crystal	symmetry	system	theory	remark	result
zinc-blende GaAs	-	Si–Ga complex (Si_As–Ga_As), charge 0, spin 1/2, about C1 symmetry, nucleus: As with 4 Ga at 2.46 to 2.48 Å, 3.82 Å from the atom with the most spin	HSE06	sensitive to the k-mesh	quadrupole coupling constant e²qQ/h of ⁷⁵As 27.2 MHz; η 0.36; local spin population from Voronoi analysis 0.038 electrons; s-projected spin magnetization within the atom's PAW sphere 0.001 electrons; site-projected net spin of p character (PAW sphere) 0.020 electrons; atomic d spin population ρd (PAW sphere) 0.001 electrons
alpha-quartz SiO₂	P3₂21	Ga–As complex (Ga_Si–As_Si), charge +1, spin 1/2, about C1 symmetry, nucleus: As with 4 O at 1.65 to 1.68 Å, part of the defect, 4.39 Å from the atom with the most spin	r²SCAN on HSE06 geometries	HSE06, which gave the structure, may spread the hole too far	quadrupole coupling constant e²qQ/h of ⁷⁵As -38.7 MHz; local spin population from Voronoi analysis 0.000 electrons